Computed values

1. 1T-SnSe₂ (No. 164): rVV10 highest Gamma-point phonon wavenumber of the calculated cell 221.3 cm⁻¹
2. zinc-blende MgS: DFT (PBE) highest Gamma-point phonon wavenumber of the calculated cell 335.8 cm⁻¹
3. ordered In₀.₅Al₀.₅Sb (No. 115): SevenNet-0 (machine-learned potential) highest Gamma-point phonon wavenumber of the calculated cell 284.1 cm⁻¹
4. HgSb₂O₆ (No. 162): DFT (PBE) highest Gamma-point phonon wavenumber of the calculated cell 624.0 cm⁻¹
5. MgZn3O4 (P-43m): rigid-ion Morse (force field) highest Gamma-point phonon wavenumber of the calculated cell 626.3 cm⁻¹, enthalpy of mixing ΔH_mix from the F-43m end members ZnO and MgO -0.14 meV atom⁻¹
6. AlB₃P₄ (No. 215): DFT (PBEsol) highest Gamma-point phonon wavenumber of the calculated cell 699.6 cm⁻¹, enthalpy of mixing ΔH_mix from the F-43m end members AlP and BP 256.2 meV atom⁻¹
7. tantalum niobium vanadium oxide (Ta₂NbVO₁₀) (No. 6): CHGNet 0.3.0 (machine-learned potential) highest Gamma-point phonon wavenumber of the calculated cell 859.6 cm⁻¹, enthalpy of mixing ΔH_mix from the Pmn21 end members TaVO₅ and TaNbO₅ -3.053 meV atom⁻¹
8. TiSi2O6 (C2): DFT (r2SCAN) highest Gamma-point phonon wavenumber of the calculated cell 1109 cm⁻¹, enthalpy of mixing ΔH_mix from the P3121 end members SiO₂ and TiO₂ 6.663 meV atom⁻¹
9. γ-Si3N4 (Fd-3m): DFT (PBE) highest Gamma-point phonon wavenumber of the calculated cell 935.8 cm⁻¹
10. Ba₂H₃NO₆ (No. 189): DFT (PBEsol) highest Gamma-point phonon wavenumber of the calculated cell 3666 cm⁻¹
11. ScInGaAlN4 (P2/m): DFT (PBEsol) highest Gamma-point phonon wavenumber of the calculated cell 627.3 cm⁻¹, enthalpy of mixing ΔH_mix from the P2/m end members ScIn₂AlN₄ and ScGa₂AlN₄ -6.378 meV atom⁻¹
12. diamond cubic Si: DFT-LDA highest Gamma-point phonon wavenumber of the calculated cell 520.0 cm⁻¹
13. SrPbZrTiO6 (Pmm2): MACE-MPA-0 (machine-learned potential) highest Gamma-point phonon wavenumber of the calculated cell 736.4 cm⁻¹
14. Al3GaSb4 (P-43m): SevenNet-l3i5 (machine-learned potential) highest Gamma-point phonon wavenumber of the calculated cell 273.4 cm⁻¹, enthalpy of mixing ΔH_mix from the F-43m end members GaSb and AlSb 0.298 meV atom⁻¹
15. Ca3Hg3AsP2 (P-62m): PET-MAD-S 1.6 (machine-learned potential) highest Gamma-point phonon wavenumber of the calculated cell 192.2 cm⁻¹
16. BiSb₃S₆, sheet: DFT (PBE) highest Gamma-point phonon wavenumber of the calculated cell 337.3 cm⁻¹, mixing enthalpy ΔH_mix with respect to Sb₂S₃ and Bi₂S₃ in the same 2D structure -0.873 meV atom⁻¹